Computed values

- SnK2Te5 (I4/mcm): r2SCAN+rVV10 shear modulus G 13 GPa, elastic modulus (E) 33 GPa
- W4V2O17 (C2/m): DFT (r2SCAN) mean atomic volume 14 A^3/atom
- Y2SeS2 (Pnma): HSE06+D3 computed bandgap 1.2 eV
- Cu2O (C2/m): r2SCAN+U magnetic moment 0.0 μ_B/atom